Calculated properties

Q: What does r2SCAN give for AlAs (aluminum arsenide) (#216) (under uniaxial strain perpendicular to (100), in-plane lattice parameters fixed)?
A: The length of the most stretched Al–As bond at 15% tensile strain is 2.586 angstrom, the length of the most stretched Al–As bond at 18% tensile strain is 2.613 angstrom, the length of the most stretched Al–As bond at 21% tensile strain is 2.641 angstrom, the length of the most stretched Al–As bond at 24% tensile strain is 2.669 angstrom, the length of the most stretched Al–As bond at 27% tensile strain is 2.697 angstrom and the length of the most stretched Al–As bond at 30% tensile strain is 2.725 angstrom.